| Compound | Symmetry | Theory | Calculated minimum direct energy gap [eV] |
|---|---|---|---|
| Li$_4$UO$_5$ | I4/m | rev-vdW-DF2 | 2.124 |